{"formula": "NbRhTe5", "sg": "Cmcm, orthorhombic", "xc": "r2SCAN+rVV10", "unscreened free-carrier plasma energy ħω_p [eV]": 3.03, "minimum unscreened plasma energy over polarizations [eV]": 1.94, "lowest-energy plasmon [eV]": 18.35, "solar absorptivity of the opaque material [%]": 53, "visible light transmittance of a 10 nm film [%]": 33, "hyperbolic bandwidth [eV]": 0.00}
{"formula": "Y4Bi2AsP", "sg": "P2/m, monoclinic", "xc": "r2SCAN+rVV10", "stiffness coefficient c44 [GPa]": 61.9, "stiffness coefficient c55 [GPa]": 61.6, "stiffness coefficient c66 [GPa]": 44.5, "stiffness coefficient c15 [GPa]": -18.4, "stiffness coefficient c25 [GPa]": 18.3, "stiffness coefficient c35 [GPa]": 0.0}